An ultrathin sheet of GaSbSeTe₂ was studied in PBE+D3(BJ) (remark: doubtful), where its ionization potential equals 4.67 eV.